Computed values

Within r2SCAN+rVV10, a shorted capacitor of polar (Pca21) Hf0.5Zr0.5O2 (001) between W(110) electrodes (8 cation planes thick, ordered alloy, bcc W strained to fit the film, single domain, polarization counted from cubic fluorite, with Ge in place of all the outermost cations at its top interface, polarized toward the top interface) (remark: not checked against measurements) is found to have a mean out-of-plane polar cation–anion displacement δ_z in the bulk crystal of 0.29 Å.